DFT results

When Be2TeSe in I-42d is calculated with the RPA on the bulk modulus (on r²SCAN's orbitals), the bulk modulus in the random-phase approximation is 71.6 GPa. We ran the RPA on the bulk modulus (on r²SCAN's orbitals) on Sc2ZnN in Cmcm and found that its bulk modulus in the random-phase approximation is 113 GPa. When Ta2BC in #63 is calculated with the RPA on the bulk modulus (on r²SCAN's orbitals), the bulk modulus in the random-phase approximation is 301 GPa. We ran the RPA on the bulk modulus (on r²SCAN's orbitals) on ScNi2Si2 in I4/mmm and found that its bulk modulus in the random-phase approximation is 143.1 GPa. When Mg2ZnSeS2 in Cmc21 is calculated with the RPA on the bulk modulus (on r²SCAN's orbitals), the bulk modulus in the random-phase approximation is 62.7 GPa. We ran the RPA on the bulk modulus (on r²SCAN's orbitals) on ordered CuGaTe1.5S0.5 in #5 and found that its bulk modulus in the random-phase approximation is 65.7 GPa. When MgMoN2 in P63/mmc is calculated with the RPA on the bulk modulus (on r²SCAN's orbitals), the bulk modulus in the random-phase approximation is 258 GPa. We ran the RPA on the bulk modulus (on r²SCAN's orbitals) on GaZr3O in #63 and found that its bulk modulus in the random-phase approximation is 155 GPa.